DFT results

Within LDA, N-doped Pca2₁ ZrO2 with N substituting on 3.12% of the anion sublattice and compensating O vacancies on 1.56% of O sites ((111) film at +2% biaxial strain, Zr32O61N2 cell, uniform polarization reversal with the polar and spacer layers swapping roles) (remark: the same calculation in r2SCAN+rVV10 missed its lab check; real films switch at far lower fields) is found to have an intrinsic Ec from the steepest slope of the path (forward) of 8.4 MV/cm and an intrinsic coercive field from the maximum slope of the switching path, backward of 4.7 MV/cm. Within r2SCAN, the polar Pca2₁ phase of ZrO2 with 6.25 cat.% Sn ((111) film at +2% biaxial strain, one quasi-random Zr30Sn2O64 cell, uniform polarization reversal through the tetragonal structure) (remark: the same calculation in r2SCAN+rVV10 missed its lab check; real films switch at far lower fields) is found to have an intrinsic Ec from the steepest slope of the path (forward) of 7.0 MV/cm and an intrinsic coercive field from the maximum slope of the switching path, backward of 6.5 MV/cm. Pca2₁ Hf0.5Zr0.5O2 ((101) film at +2% biaxial strain, one quasi-random Hf16Zr16O64 cell, uniform polarization reversal with oxygen crossing the cation planes, through Pbcm) was studied in PBEsol (remark: the same calculation in r2SCAN+rVV10 missed its lab check; real films switch at far lower fields), where its intrinsic Ec from the steepest slope of the path (forward) equals 17.9 MV/cm and its intrinsic coercive field from the maximum slope of the switching path, backward equals 17.9 MV/cm. Within PBEsol, Mg and Zr co-doped wurtzite AlN (16.7% and 16.7% of cation sites, respectively) ((0001) film at -2% biaxial strain, one quasi-random Al32Mg8Zr8N48 cell, uniform polarization reversal through the layered hexagonal structure) (remark: the same calculation in r2SCAN+rVV10 missed its lab check; real films switch at far lower fields) is found to have an intrinsic Ec from the steepest slope of the path (forward) of 29.8 MV/cm and an intrinsic coercive field from the maximum slope of the switching path, backward of 29.1 MV/cm. Hf0.5Zr0.5O2:(Mg,W) in the polar Pca2₁ phase, on 6.25% and 6.25% of cation sites respectively (stress-free, one quasi-random Hf14Zr14Mg2W2O64 cell, uniform polarization reversal with oxygen crossing the cation planes, through Pbcm) was studied in LDA (remark: the same calculation in r2SCAN+rVV10 missed its lab check; real films switch at far lower fields), where its intrinsic Ec from the steepest slope of the path (forward) equals 16.6 MV/cm and its intrinsic coercive field from the maximum slope of the switching path, backward equals 15.9 MV/cm. Within r2SCAN+rVV10, thulium-doped Hf0.5Zr0.5O2 in the polar Pca2_1 phase, Tm on 6.25% of cation sites with compensating V_O on 1.56% of O sites (stress-free, one quasi-random Hf15Zr15Tm2O63 cell, uniform polarization reversal through the tetragonal structure) (remark: this method missed its lab check; real films switch at far lower fields) is found to have an intrinsic Ec from the steepest slope of the path (forward) of 10.5 MV/cm and an intrinsic coercive field from the maximum slope of the switching path, backward of 9.0 MV/cm. Within r2SCAN+rVV10, polar orthorhombic (Pca21) HfO2 with Gd on 6.25% of the cation sites and compensating vacancies on 1.56% of the O sites ((001) film at 0% biaxial strain, one quasi-random Hf30Gd2O63 cell, uniform polarization reversal with the polar and spacer layers swapping roles) (remark: this method missed its lab check; real films switch at far lower fields) is found to have an intrinsic Ec from the steepest slope of the path (forward) of 16.7 MV/cm and an intrinsic coercive field from the maximum slope of the switching path, backward of 13.4 MV/cm. Be and Hf co-doped wurtzite GaN (16.7% and 16.7% of cation sites, respectively) (stress-free, one quasi-random Ga32Be8Hf8N48 cell, uniform polarization reversal through the layered hexagonal structure) was studied in r2SCAN (remark: the same calculation in r2SCAN+rVV10 missed its lab check; real films switch at far lower fields), where its intrinsic Ec from the steepest slope of the path (forward) equals 25.7 MV/cm and its intrinsic coercive field from the maximum slope of the switching path, backward equals 25.2 MV/cm.